When rhombohedral Mg2Zr3H10 (space group R-3m) (spin-orbit: if heavy) is calculated with r2SCAN, the electrical resistivity due to phonon scattering at 300 K in the direction of highest conductivity (r²SCAN plus any spin-orbit coupling correction) is 13.63 μΩ·cm, the ρ_max/ρ_min over directions (r2SCAN, SOC-corrected where applicable) is 717.12, the phonon-limited resistivity at 77 K from the Ziman formula (r2SCAN, including any spin-orbit correction) is 2.68 μΩ·cm, the temperature coefficient of the phonon-limited resistivity at 300 K (r2SCAN, with any spin-orbit correction) is 0.411 % per K, the electron Drude lifetime τ_D at T = 300 K from r2SCAN, with spin–orbit correction if any is 23.4 fs and the r2SCAN plasma energy including any spin-orbit correction is 3.20 eV.
We ran r2SCAN on hexagonal SrMg3Zn2 (space group P6/mmm) and found that its electrical resistivity due to phonon scattering at 300 K in the direction of highest conductivity (r²SCAN plus any spin-orbit coupling correction) is 14.71 μΩ·cm.
We ran r2SCAN on tetragonal LiNbGa2 (space group P4/mmm) (spin-orbit: if heavy) and found that its electrical resistivity due to phonon scattering at 300 K in the direction of highest conductivity (r²SCAN plus any spin-orbit coupling correction) is 8.67 μΩ·cm, its ρ_max/ρ_min over directions (r2SCAN, SOC-corrected where applicable) is 1.34, its phonon-limited resistivity at 77 K from the Ziman formula (r2SCAN, including any spin-orbit correction) is 1.23 μΩ·cm, its temperature coefficient of the phonon-limited resistivity at 300 K (r2SCAN, with any spin-orbit correction) is 0.385 % per K, its electron Drude lifetime τ_D at T = 300 K from r2SCAN, with spin–orbit correction if any is 23.0 fs and its r2SCAN plasma energy including any spin-orbit correction is 4.51 eV.
We ran r2SCAN on Sc2Cu2Si3 (space group Cmcm) and found that its electrical resistivity due to phonon scattering at 300 K in the direction of highest conductivity (r²SCAN plus any spin-orbit coupling correction) is 22.00 μΩ·cm.
When hexagonal GaZr4N3 (space group P63/mmc) is calculated with r2SCAN, the electrical resistivity due to phonon scattering at 300 K in the direction of highest conductivity (r²SCAN plus any spin-orbit coupling correction) is 47.73 μΩ·cm.
When AlB2-type ScB2 (space group P6/mmm) (spin-orbit: if heavy) is calculated with r2SCAN, the electrical resistivity due to phonon scattering at 300 K in the direction of highest conductivity (r²SCAN plus any spin-orbit coupling correction) is 8.37 μΩ·cm, the ρ_max/ρ_min over directions (r2SCAN, SOC-corrected where applicable) is 1.11, the phonon-limited resistivity at 77 K from the Ziman formula (r2SCAN, including any spin-orbit correction) is 0.22 μΩ·cm, the phonon-limited TCR at 300 K is 0.556 % per K, the electron Drude lifetime τ_D at T = 300 K from r2SCAN, with spin–orbit correction if any is 18.2 fs and the r2SCAN plasma energy including any spin-orbit correction is 5.57 eV.
We ran r2SCAN on Sc2InC MAX phase (spin-orbit: if heavy) and found that its electrical resistivity due to phonon scattering at 300 K in the direction of highest conductivity (r²SCAN plus any spin-orbit coupling correction) is 12.69 μΩ·cm, its ρ_max/ρ_min over directions (r2SCAN, SOC-corrected where applicable) is 57.18, its phonon-limited resistivity at 77 K from the Ziman formula (r2SCAN, including any spin-orbit correction) is 3.67 μΩ·cm, its temperature coefficient of the phonon-limited resistivity at 300 K (r2SCAN, with any spin-orbit correction) is 0.355 % per K, its electron Drude lifetime τ_D at T = 300 K from r2SCAN, with spin–orbit correction if any is 16.1 fs and its r2SCAN plasma energy including any spin-orbit correction is 4.02 eV.
When cubic Ti4ON3 (space group Pm-3m) is calculated with r2SCAN, the electrical resistivity due to phonon scattering at 300 K in the direction of highest conductivity (r²SCAN plus any spin-orbit coupling correction) is 27.25 μΩ·cm.
When orthorhombic Ca3MgPd3 (space group Cmcm) (spin-orbit: if heavy) is calculated with r2SCAN, the electrical resistivity due to phonon scattering at 300 K in the direction of highest conductivity (r²SCAN plus any spin-orbit coupling correction) is 10.00 μΩ·cm, the ρ_max/ρ_min over directions (r2SCAN, SOC-corrected where applicable) is 1.38, the phonon-limited resistivity at 77 K from the Ziman formula (r2SCAN, including any spin-orbit correction) is 2.23 μΩ·cm, the temperature coefficient of the phonon-limited resistivity at 300 K (r2SCAN, with any spin-orbit correction) is 0.353 % per K, the electron Drude lifetime τ_D at T = 300 K from r2SCAN, with spin–orbit correction if any is 28.7 fs and the r2SCAN plasma energy including any spin-orbit correction is 3.75 eV.
We ran r2SCAN on cubic Pd2Al (space group Fm-3m) (spin-orbit: if heavy) and found that its electrical resistivity due to phonon scattering at 300 K in the direction of highest conductivity (r²SCAN plus any spin-orbit coupling correction) is 3.47 μΩ·cm, its ρ_max/ρ_min over directions (r2SCAN, SOC-corrected where applicable) is 1.00, its phonon-limited resistivity at 77 K from the Ziman formula (r2SCAN, including any spin-orbit correction) is 0.60 μΩ·cm, its temperature coefficient of the phonon-limited resistivity at 300 K (r2SCAN, with any spin-orbit correction) is 0.362 % per K, its electron Drude lifetime τ_D at T = 300 K from r2SCAN, with spin–orbit correction if any is 29.9 fs and its r2SCAN plasma energy including any spin-orbit correction is 6.86 eV.
We ran r2SCAN on RuSi (space group Pnma) (spin-orbit: if heavy) and found that its electrical resistivity due to phonon scattering at 300 K in the direction of highest conductivity (r²SCAN plus any spin-orbit coupling correction) is 34.00 μΩ·cm, its ρ_max/ρ_min over directions (r2SCAN, SOC-corrected where applicable) is 1.07, its phonon-limited resistivity at 77 K from the Ziman formula (r2SCAN, including any spin-orbit correction) is 3.66 μΩ·cm, its temperature coefficient of the phonon-limited resistivity at 300 K (r2SCAN, with any spin-orbit correction) is 0.397 % per K, its electron Drude lifetime τ_D at T = 300 K from r2SCAN, with spin–orbit correction if any is 11.3 fs and its r2SCAN plasma energy including any spin-orbit correction is 3.49 eV.
We ran r2SCAN on orthorhombic ordered ScSe0.25S0.75 (space group Cmmm) and found that its electrical resistivity due to phonon scattering at 300 K in the direction of highest conductivity (r²SCAN plus any spin-orbit coupling correction) is 34.10 μΩ·cm.
When rhombohedral Ca2Mg2Cu6Zn9 (space group R-3m) (spin-orbit: if heavy) is calculated with r2SCAN, the electrical resistivity due to phonon scattering at 300 K in the direction of highest conductivity (r²SCAN plus any spin-orbit coupling correction) is 13.84 μΩ·cm, the ρ_max/ρ_min over directions (r2SCAN, SOC-corrected where applicable) is 1.32, the phonon-limited resistivity at 77 K from the Ziman formula (r2SCAN, including any spin-orbit correction) is 2.83 μΩ·cm, the temperature coefficient of the phonon-limited resistivity at 300 K (r2SCAN, with any spin-orbit correction) is 0.356 % per K, the electron Drude lifetime τ_D at T = 300 K from r2SCAN, with spin–orbit correction if any is 12.1 fs and the r2SCAN plasma energy including any spin-orbit correction is 4.94 eV.
We ran r2SCAN on trigonal La2YC2 (space group P-3m1) (spin-orbit: if heavy) and found that its electrical resistivity due to phonon scattering at 300 K in the direction of highest conductivity (r²SCAN plus any spin-orbit coupling correction) is 44.56 μΩ·cm, its ρ_max/ρ_min over directions (r2SCAN, SOC-corrected where applicable) is 2.30, its phonon-limited resistivity at 77 K from the Ziman formula (r2SCAN, including any spin-orbit correction) is 6.05 μΩ·cm, its temperature coefficient of the phonon-limited resistivity at 300 K (r2SCAN, with any spin-orbit correction) is 0.414 % per K, its electron Drude lifetime τ_D at T = 300 K from r2SCAN, with spin–orbit correction if any is 16.4 fs and its r2SCAN plasma energy including any spin-orbit correction is 2.33 eV.
We ran r2SCAN on Zr3BeB5 (space group P-62m) (spin-orbit: if heavy) and found that its electrical resistivity due to phonon scattering at 300 K in the direction of highest conductivity (r²SCAN plus any spin-orbit coupling correction) is 8.18 μΩ·cm, its ρ_max/ρ_min over directions (r2SCAN, SOC-corrected where applicable) is 1.45, its phonon-limited resistivity at 77 K from the Ziman formula (r2SCAN, including any spin-orbit correction) is 0.49 μΩ·cm, its phonon-limited TCR at 300 K is 0.503 % per K, its electron Drude lifetime τ_D at T = 300 K from r2SCAN, with spin–orbit correction if any is 23.7 fs and its r2SCAN plasma energy including any spin-orbit correction is 4.76 eV.
When δ′-NbN (space group P63/mmc) (spin-orbit: if heavy) is calculated with r2SCAN, the electrical resistivity due to phonon scattering at 300 K in the direction of highest conductivity (r²SCAN plus any spin-orbit coupling correction) is 15.35 μΩ·cm, the ρ_max/ρ_min over directions (r2SCAN, SOC-corrected where applicable) is 1.27, the phonon-limited resistivity at 77 K from the Ziman formula (r2SCAN, including any spin-orbit correction) is 1.26 μΩ·cm, the temperature coefficient of the phonon-limited resistivity at 300 K (r2SCAN, with any spin-orbit correction) is 0.457 % per K, the electron Drude lifetime τ_D at T = 300 K from r2SCAN, with spin–orbit correction if any is 28.5 fs and the r2SCAN plasma energy including any spin-orbit correction is 3.10 eV.